Simulation summary

cubic RhRuScSi (F-43m), 99Ru Mössbauer resonance by r2SCAN -> Ru IS vs. Ru metal -0.54 mm/s, Ru quadrupole coupling constant 0.00 mm/s
monoclinic RuCaO4F (C2/m), 99Ru Mössbauer resonance by r2SCAN -> Ru IS vs. Ru metal 0.76 mm/s, Ru quadrupole coupling constant -1.11 mm/s, zz component of the Ru electric-field-gradient tensor in its principal axis system -14.3 ×10²¹ V/m², Ru quadrupolar asymmetry parameter η_Q 0.12
Ba2GdRuO6 (Fm-3m), 99Ru Mössbauer spectrum by r2SCAN -> Ru IS vs. Ru metal 0.09 mm/s, Ru quadrupole coupling constant 0.00 mm/s, zz component of the Ru electric-field-gradient tensor in its principal axis system 0.055 ×10²¹ V/m², Ru quadrupolar asymmetry parameter η_Q 0.00
monoclinic RuBiO4 (C2/c), 99Ru Mössbauer resonance by r2SCAN -> Ru IS vs. Ru metal 0.03 mm/s, Ru quadrupole coupling constant -0.22 mm/s, zz component of the Ru electric-field-gradient tensor in its principal axis system -2.89 ×10²¹ V/m², Ru quadrupolar asymmetry parameter η_Q 0.28
RuV3S6 (P6322), 99Ru Mössbauer spectrum by r2SCAN -> Ru IS vs. Ru metal -0.59 mm/s, Ru quadrupole coupling constant 0.34 mm/s, zz component of the Ru electric-field-gradient tensor in its principal axis system 4.40 ×10²¹ V/m², Ru quadrupolar asymmetry parameter η_Q 0.00
monoclinic RuNi2La2 (C2/c), 99Ru Mössbauer resonance by r2SCAN -> Ru IS vs. Ru metal 0.06 mm/s, Ru quadrupole coupling constant 0.64 mm/s, zz component of the Ru electric-field-gradient tensor in its principal axis system 8.22 ×10²¹ V/m², Ru quadrupolar asymmetry parameter η_Q 0.83
tetragonal RuLaAsN (P4/nmm), 99Ru Mössbauer resonance by r2SCAN -> Ru IS vs. Ru metal -0.53 mm/s, Ru quadrupole coupling constant 0.28 mm/s, zz component of the Ru electric-field-gradient tensor in its principal axis system 3.61 ×10²¹ V/m², Ru quadrupolar asymmetry parameter η_Q 0.00
orthorhombic Al4RuMg (Pmma), 99Ru Mössbauer resonance by r2SCAN -> Ru IS vs. Ru metal -0.35 mm/s, Ru quadrupole coupling constant 0.33 mm/s, zz component of the Ru electric-field-gradient tensor in its principal axis system 4.23 ×10²¹ V/m², Ru quadrupolar asymmetry parameter η_Q 0.13